| Compound | Space group | Functional | Result |
|---|---|---|---|
| YBiO$_2$S | P3m1 | DFT-r2SCAN | number of electrons in occupied 4d states per Y atom 1.3; occupied Y 4d band center relative to the valence band maximum -3.00 eV; number of electrons in occupied 6s states per Bi atom 1.8; occupied Bi 6s band center relative to the valence band maximum -8.61 eV; number of electrons in occupied 6p states per Bi atom 1.4; occupied Bi 6p band center relative to the valence band maximum -4.05 eV |
| Tl$_2$ReCl$_5$F | I4mm | r2SCAN+rVV10 | number of electrons in occupied 3p states per Cl atom 5.3; occupied Cl 3p band center relative to the valence band maximum -3.18 eV; number of electrons in occupied 2p states per F atom 5.5; occupied F 2p band center relative to the valence band maximum -4.53 eV |
| C$_{12}$H$_{11}$F$_3$N$_6$ | P$\bar{1}$ | r2SCAN+rVV10 | number of electrons in occupied 2p states per F atom 5.1; occupied F 2p band center relative to the valence band maximum -5.67 eV |
| Pb$_2$Al$_2$Si$_2$O$_9$ | Pbcn | DFT-r2SCAN | number of electrons in occupied 6s states per Pb atom 1.8; occupied Pb 6s band center relative to the valence band maximum -5.30 eV; number of electrons in occupied 6p states per Pb atom 0.9; occupied Pb 6p band center relative to the valence band maximum -2.94 eV; number of electrons in occupied 3p states per Al atom 0.7; occupied Al 3p band center relative to the valence band maximum -4.42 eV |
| VFeGe | C2/m | DFT-r2SCAN | number of electrons in occupied 3d states per V atom 4.0; V 3d-band center vs. E$_F$ (occupied states) -2.08 eV; number of electrons in occupied 3d states per Fe atom 6.8; Fe 3d-band center vs. E$_F$ (occupied states) -2.78 eV; number of electrons in occupied 4s states per Ge atom 1.4; Ge 4s-band center vs. E$_F$ (occupied states) -10.03 eV |
| LaYGe3 | Cmcm | DFT-r2SCAN | number of electrons in occupied 4s states per Ge atom 1.3; Ge 4s-band center vs. E$_F$ (occupied states) -8.79 eV; number of electrons in occupied 4p states per Ge atom 2.8; Ge 4p-band center vs. E$_F$ (occupied states) -3.05 eV |
| Hf$_6$In$_2$N | Fm$\bar{3}$m | DFT-r2SCAN | number of electrons in occupied 5d states per Hf atom 2.9; Hf 5d-band center vs. E$_F$ (occupied states) -1.79 eV; number of electrons in occupied 5s states per In atom 1.0; In 5s-band center vs. E$_F$ (occupied states) -6.53 eV; number of electrons in occupied 5p states per In atom 2.5; In 5p-band center vs. E$_F$ (occupied states) -2.61 eV |
| NbMn$_4$In | F$\bar{4}$3m | DFT-r2SCAN | number of electrons in occupied 4d states per Nb atom 4.5; Nb 4d-band center vs. E$_F$ (occupied states) -2.21 eV; number of electrons in occupied 3d states per Mn atom 5.8; Mn 3d-band center vs. E$_F$ (occupied states) -2.49 eV; number of electrons in occupied 5s states per In atom 1.2; In 5s-band center vs. E$_F$ (occupied states) -6.98 eV |
| FeSeBr7 | Pc | r2SCAN+U+rVV10 | number of electrons in occupied 3d states per Fe atom 5.9; occupied Fe 3d band center relative to the valence band maximum -5.25 eV; number of electrons in occupied 4p states per Se atom 3.3; number of electrons in occupied 4p states per Br atom 5.3; occupied Br 4p band center relative to the valence band maximum -1.42 eV |
| La$_2$YScP$_4$ | P2/m | DFT-r2SCAN | number of electrons in occupied 5d states per La atom 2.0; number of electrons in occupied 4f states per La atom 0.2; La 4f-band center vs. E$_F$ (occupied states) -1.41 eV; number of electrons in occupied 4d states per Y atom 1.9; number of electrons in occupied 3d states per Sc atom 1.6; number of electrons in occupied 3p states per P atom 4.0 |
| rhombohedral Er₇IrI₁₂ | R-3 | r2SCAN+rVV10 | number of electrons in occupied 5d states per Er atom 2.0; number of electrons in occupied 5d states per Ir atom 7.7; occupied Ir 5d band center relative to the valence band maximum -2.96 eV; number of electrons in occupied 5p states per I atom 5.3; occupied I 5p band center relative to the valence band maximum -4.40 eV |
| Cs$_3$Tl$_2$NpCl$_9$ | P$\bar{3}$m1 | r2SCAN+U | number of electrons in occupied 5p states per Cs atom 6.0; occupied Cs 5p band center relative to the valence band maximum -8.04 eV; number of electrons in occupied 6s states per Tl atom 1.9; occupied Tl 6s band center relative to the valence band maximum -3.44 eV; number of electrons in occupied 6p states per Tl atom 0.9; number of electrons in occupied 6d states per Np atom 2.2 |
| Mn$_2$GaAl | P4/mmm | DFT-r2SCAN | number of electrons in occupied 3p states per Al atom 2.4; Al 3p-band center vs. E$_F$ (occupied states) -3.85 eV |
| YVPt$_2$Sn$_2$ | Pmn2$_1$ | DFT-r2SCAN | number of electrons in occupied 5s states per Sn atom 1.4; occupied Sn 5s band center relative to the valence band maximum -7.61 eV; number of electrons in occupied 5p states per Sn atom 3.0; occupied Sn 5p band center relative to the valence band maximum -2.73 eV |
| MgGaSn$_2$ | P4/mmm | DFT-r2SCAN | number of electrons in occupied 5p states per Sn atom 2.7; Sn 5p-band center vs. E$_F$ (occupied states) -3.35 eV |
| Mg(IO$_3$)Cl | Cmce | r2SCAN+rVV10 | number of electrons in occupied 5p states per I atom 2.2; occupied I 5p band center relative to the valence band maximum -5.48 eV; number of electrons in occupied 3p states per Cl atom 5.7; occupied Cl 3p band center relative to the valence band maximum -1.12 eV; number of electrons in occupied 2p states per O atom 5.0; occupied O 2p band center relative to the valence band maximum -2.78 eV |
| ScRhPdPt | Pmmm | DFT-r2SCAN | number of electrons in occupied 5d states per Pt atom 9.0; Pt 5d-band center vs. E$_F$ (occupied states) -3.37 eV |
| Ti$_2$Mn$_3$Si | P6$_3$/mmc | DFT-r2SCAN | number of electrons in occupied 3d states per Ti atom 2.9; Ti 3d-band center vs. E$_F$ (occupied states) -1.61 eV; number of electrons in occupied 3d states per Mn atom 5.8; Mn 3d-band center vs. E$_F$ (occupied states) -2.41 eV; number of electrons in occupied 3p states per Si atom 3.3; Si 3p-band center vs. E$_F$ (occupied states) -3.78 eV |
| ScTiCu4Ga2 | P4/mmm | DFT-r2SCAN | number of electrons in occupied 3d states per Sc atom 2.1; Sc 3d-band center vs. E$_F$ (occupied states) -2.50 eV; number of electrons in occupied 3d states per Ti atom 3.1; Ti 3d-band center vs. E$_F$ (occupied states) -2.27 eV; number of electrons in occupied 3d states per Cu atom 9.7; Cu 3d-band center vs. E$_F$ (occupied states) -3.75 eV |
| Ba$_4$Sr$_2$Y$_3$Sb$_3$O$_{18}$ | P1 | DFT-r2SCAN | number of electrons in occupied 5p states per Sb atom 1.1; occupied Sb 5p band center relative to the valence band maximum -3.95 eV; number of electrons in occupied 2p states per O atom 5.1; occupied O 2p band center relative to the valence band maximum -1.61 eV |
| CaAg8Zn4 | I4/mmm | DFT-r2SCAN | number of electrons in occupied 4d states per Ag atom 9.9; Ag 4d-band center vs. E$_F$ (occupied states) -5.07 eV; number of electrons in occupied 3d states per Zn atom 10; Zn 3d-band center vs. E$_F$ (occupied states) -7.71 eV |
| C$_{11}$H$_7$Br$_2$N$_5$O$_6$ | P$\bar{1}$ | r2SCAN+rVV10 | number of electrons in occupied 2p states per C atom 2.4; occupied C 2p band center relative to the valence band maximum -5.75 eV; number of electrons in occupied 1s states per H atom 0.5; occupied H 1s band center relative to the valence band maximum -6.99 eV; number of electrons in occupied 2p states per O atom 4.4; occupied O 2p band center relative to the valence band maximum -4.28 eV |
| Ba$_2$CdZnO$_2$Te$_2$ | P3m1 | r2SCAN+rVV10 | number of electrons in occupied 5p states per Ba atom 5.9; occupied Ba 5p band center relative to the valence band maximum -11.78 eV; number of electrons in occupied 4d states per Cd atom 9.9; occupied Cd 4d band center relative to the valence band maximum -8.04 eV; number of electrons in occupied 3d states per Zn atom 9.9; occupied Zn 3d band center relative to the valence band maximum -6.28 eV |
| AgIn$_6$Ga$_2$ | C2/m | DFT-r2SCAN | number of electrons in occupied 4s states per Ga atom 1.3; Ga 4s-band center vs. E$_F$ (occupied states) -5.69 eV; number of electrons in occupied 4p states per Ga atom 2.1; Ga 4p-band center vs. E$_F$ (occupied states) -3.60 eV |
| TaNbZn$_4$ | F$\bar{4}$3m | DFT-r2SCAN | number of electrons in occupied 5d states per Ta atom 4.5; Ta 5d-band center vs. E$_F$ (occupied states) -1.60 eV; number of electrons in occupied 4d states per Nb atom 4.8; Nb 4d-band center vs. E$_F$ (occupied states) -1.61 eV; number of electrons in occupied 3d states per Zn atom 9.9; Zn 3d-band center vs. E$_F$ (occupied states) -7.53 eV |
| FeCo$_5$ | P$\bar{3}$m1 | DFT-r2SCAN | number of electrons in occupied 3d states per Fe atom 6.7; Fe 3d-band center vs. E$_F$ (occupied states) -3.33 eV; number of electrons in occupied 3d states per Co atom 7.7; Co 3d-band center vs. E$_F$ (occupied states) -3.21 eV |
| AsTe$_3$ | R$\bar{3}$m | r2SCAN+rVV10 | number of electrons in occupied 5p states per Te atom 4.0; Te 5p-band center vs. E$_F$ (occupied states) -3.43 eV |
| Sr$_2$PaO$_4$ | Pbam | DFT-r2SCAN | number of electrons in occupied 6d states per Pa atom 1.5; occupied Pa 6d band center relative to the valence band maximum -6.10 eV; number of electrons in occupied 5f states per Pa atom 1.8; occupied Pa 5f band center relative to the valence band maximum -2.45 eV; number of electrons in occupied 2p states per O atom 5.0; occupied O 2p band center relative to the valence band maximum -5.31 eV |
| NbPtAl | P6$_3$/mmc | DFT-r2SCAN | number of electrons in occupied 4d states per Nb atom 4.2; Nb 4d-band center vs. E$_F$ (occupied states) -2.75 eV; number of electrons in occupied 5d states per Pt atom 8.9; Pt 5d-band center vs. E$_F$ (occupied states) -4.37 eV; number of electrons in occupied 3p states per Al atom 2.3; Al 3p-band center vs. E$_F$ (occupied states) -3.85 eV |
| C$_{20}$H$_{32}$O$_6$ | C2 | r2SCAN+rVV10 | number of electrons in occupied 2p states per C atom 2.8; occupied C 2p band center relative to the valence band maximum -4.78 eV; number of electrons in occupied 1s states per H atom 0.7; occupied H 1s band center relative to the valence band maximum -4.90 eV; number of electrons in occupied 2p states per O atom 4.4; occupied O 2p band center relative to the valence band maximum -3.69 eV |
| Rb$_4$Tc$_6$S$_{13}$ | C2/c | DFT-r2SCAN | number of electrons in occupied 4p states per Rb atom 6.0; occupied Rb 4p band center relative to the valence band maximum -11.08 eV; number of electrons in occupied 4d states per Tc atom 5.7; occupied Tc 4d band center relative to the valence band maximum -3.39 eV; number of electrons in occupied 3p states per S atom 4.5; occupied S 3p band center relative to the valence band maximum -3.23 eV |
| AgTeSeBr | P2$_1$/c | r2SCAN+rVV10 | number of electrons in occupied 4p states per Se atom 4.3; occupied Se 4p band center relative to the valence band maximum -3.02 eV; number of electrons in occupied 4p states per Br atom 5.5; occupied Br 4p band center relative to the valence band maximum -2.36 eV |